Computed values

Formula	System	Method	Remark	Result
Bi replacing Al at the Σ7 (321)[-111] symmetrical tilt grain boundary in face-centred cubic Al	GB doped with 1 Bi per 0.30 nm², tension along z (GB normal) at 0 K, εxx = εyy = 0, 52-site bicrystal, min. width 4.9 Å, inter-GB distance 14 Å, εzz referred to the undoped bicrystal length, σzz > 0 for tension	r²SCAN	a rearranged structure's, as it has already given way in part	normal stress under 27% tensile strain 5.4 GPa
fcc Ir, Σ3 (112)[1-10] symmetric tilt GB	extension normal to the interface at 0 K, in-plane cell vectors frozen, 32-site bicrystal, minimum width 2.7 Å, interfaces 13 Å apart, 450 eV kinetic energy cutoff, strain relative to the solute-free bicrystal length, tensile stress positive	GGA-PBEsol	-	normal stress under 13.5% tensile strain 33.6 GPa